Simulation summary

CsCu2Br2Cl (Cmcm) | r²SCAN+rVV10 | volume 27 Å³ per atom